Computed values

PBEsol predicts that K6Si2O7 [P21/c, No. 14] (+1.6% [010] uniaxial strain) has an energy relative to the unstrained cell of 0.811 meV/atom and a uniaxial stress, positive in tension of 0.956 GPa.

SevenNet-0 (machine-learned potential) gives SrBiO2I [Cmcm, No. 63] (-1% equibiaxial strain in (010)) an energy relative to the unstrained cell of 1.480 meV/atom and a mean in-plane stress, positive in tension of -0.996 GPa.

PET-OMAD-S (machine-learned potential) gives an atomically thin sheet of WMoO6 (strained +2% along both in-plane axes) an energy relative to the unstrained cell of 8.806 meV/atom and a mean in-plane stress, positive in tension of 3.707 N/m.

GFN1-xTB (tight binding) gives WS2 [P63/mmc, No. 194] (+3% (0001) biaxial strain, out-of-plane dimension fixed) an energy relative to the unstrained cell of 22.06 meV/atom and a mean in-plane stress, positive in tension of 6.510 GPa.

SevenNet-l3i5 (machine-learned potential) gives defect chalcopyrite CdGa2Se4 (-1.5% equibiaxial strain in (001)) an energy relative to the unstrained cell of 1.391 meV/atom and a mean in-plane stress, positive in tension of -0.555 GPa.

MACE-MPA-0 (machine-learned potential) gives TiO2 [Fd-3m, No. 227] (-2.4% equibiaxial strain in (001)) an energy relative to the unstrained cell of 3.500 meV/atom and a mean in-plane stress, positive in tension of -0.912 GPa.

PBE gives SiO2 [Pna21, No. 33] (+0.75% shear, axes [100] and [010]) an energy relative to the unstrained cell of 0.080 meV/atom and a shear stress of 0.219 GPa.

EAM (force field) gives FeCoNi [Imm2] (+0.5% uniaxial strain along [010]) an energy relative to the unstrained cell of 0.074 meV/atom and a uniaxial stress, positive in tension of 0.416 GPa.

GFN1-xTB (tight binding) gives Co3NiSi8 [Cmmm, No. 65] (-1% [100] uniaxial strain) an energy relative to the unstrained cell of 0.600 meV/atom and a uniaxial stress, positive in tension of -1.043 GPa.

PBE+D3(BJ) gives AlB5N6 [P-62m, No. 189] (+3% equibiaxial strain in (0001)) an energy relative to the unstrained cell of 47.80 meV/atom and a mean in-plane stress, positive in tension of 26.06 GPa.

MACE-MPA-0 (machine-learned potential) gives GaAlN2 [Pmn21, No. 31] (+1.5% equibiaxial strain in (100)) an energy relative to the unstrained cell of 5.633 meV/atom and a mean in-plane stress, positive in tension of 5.362 GPa.

PBE predicts that cubic SrCl2 (+1.5% shear, axes [110] and [001]) has an energy relative to the unstrained cell of 0.183 meV/atom and a shear stress of 0.129 GPa.

r²SCAN predicts that zinc-blende GaAs [F-43m] (+2.4% biaxial strain in the (110) plane, other dimensions held) has an energy relative to the unstrained cell of 14.19 meV/atom and a mean in-plane stress, positive in tension of 3.925 GPa.

SevenNet-0 (machine-learned potential) gives SrMg2CO [P3m1, No. 156] (-2.4% (10-10) biaxial strain, out-of-plane dimension fixed) an energy relative to the unstrained cell of 8.869 meV/atom and a mean in-plane stress, positive in tension of -3.990 GPa.

LDA (VWN) gives TaNbW2S4Se4 [P-6m2, No. 187] (+1.6% equibiaxial strain in (0001)) (remark: doubtful: it includes the strain energy of another functional's geometry) an energy relative to the unstrained cell of 15.72 meV/atom.

PBEsol predicts that SrZrO3 [Pnma, No. 62] (-1% [010] uniaxial strain) has an energy relative to the unstrained cell of 1.067 meV/atom and a uniaxial stress, positive in tension of -2.443 GPa.

PET-OMAD-S (machine-learned potential) gives InGaPSb [Pm, No. 6] (-1.5% [100] uniaxial strain) an energy relative to the unstrained cell of 0.854 meV/atom and a uniaxial stress, positive in tension of -0.672 GPa.

PET-OMat-S (machine-learned potential) gives CsBiO3 [Pm-3m, No. 221] (-0.8% [001] uniaxial strain) an energy relative to the unstrained cell of 0.571 meV/atom and a uniaxial stress, positive in tension of -1.341 GPa.

PET-OMat-S (machine-learned potential) predicts that orthorhombic NiSi [Pnma, No. 62] (-1% [001] uniaxial strain) has an energy relative to the unstrained cell of 0.250 meV/atom and a uniaxial stress, positive in tension of -0.703 GPa.

PBE gives Zr3GeO8 [Immm, No. 71] (uniaxially strained by +2% along [010], zero transverse strain) an energy relative to the unstrained cell of 5.277 meV/atom and a uniaxial stress, positive in tension of 7.150 GPa.

SevenNet-l3i5 (machine-learned potential) gives zinc-blende GaSb [F-43m] (+1% biaxial strain in the (001) plane) an energy relative to the unstrained cell of 0.806 meV/atom and a mean in-plane stress, positive in tension of 0.439 GPa.

MACE-MPA-0 (machine-learned potential) predicts that anti-Ruddlesden-Popper Ba4Sb2O [I4/mmm, No. 139] (uniaxially strained by +3% along [110], zero transverse strain) has an energy relative to the unstrained cell of 6.018 meV/atom and a uniaxial stress, positive in tension of 1.676 GPa.

PET-OMat-S (machine-learned potential) gives pyrolusite (MnO2) (uniaxially strained by +2.25% along [110], zero transverse strain) an energy relative to the unstrained cell of 5.763 meV/atom and a uniaxial stress, positive in tension of 8.013 GPa.

SevenNet-l3i5 (machine-learned potential) predicts that tetragonal ZrOS [P4/nmm] (+1% biaxial strain in the (001) plane) has an energy relative to the unstrained cell of 2.326 meV/atom and a mean in-plane stress, positive in tension of 2.649 GPa.

r²SCAN predicts that KNaI2 [R-3m, No. 166] (+3% (0001) biaxial strain, out-of-plane dimension fixed) has an energy relative to the unstrained cell of 6.187 meV/atom and a mean in-plane stress, positive in tension of 0.817 GPa.

SevenNet-0 (machine-learned potential) gives MnFe2Co2Ni7 [Amm2, No. 38] (-3.6% equibiaxial strain in (001)) an energy relative to the unstrained cell of 26.22 meV/atom and a mean in-plane stress, positive in tension of -11.32 GPa.

PBE+D3(BJ) gives In3GaP4 [P-43m, No. 215] (-2.4% [110] uniaxial strain) an energy relative to the unstrained cell of 4.144 meV/atom and a uniaxial stress, positive in tension of -2.377 GPa.

rigid-ion Morse (force field) gives SnSi3O8 [Immm, No. 71] (+3% equibiaxial strain in (010)) an energy relative to the unstrained cell of 23.87 meV/atom and a mean in-plane stress, positive in tension of 13.19 GPa.

PBEsol predicts that Co2PtNi2 [R3m, No. 160] (+2.4% (0001) biaxial strain, out-of-plane dimension fixed) (remark: doubtful) has an energy relative to the unstrained cell of 23.06 meV/atom.

PBE predicts that SnGeSi2O8 [P1, No. 1] (+0.8% [001] uniaxial strain) has an energy relative to the unstrained cell of 0.249 meV/atom and a uniaxial stress, positive in tension of 0.757 GPa.

PET-OMat-S (machine-learned potential) predicts that Sc2InAlN4 [C2/m] (+1.6% uniaxial strain along [100]) has an energy relative to the unstrained cell of 2.870 meV/atom and a uniaxial stress, positive in tension of 5.083 GPa.

PET-OMat-S (machine-learned potential) gives Al4ZrC4 [P-3m1, No. 164] (+4.5% shear, axes [11-20] and [0001]) an energy relative to the unstrained cell of 9.020 meV/atom and a shear stress of 5.330 GPa.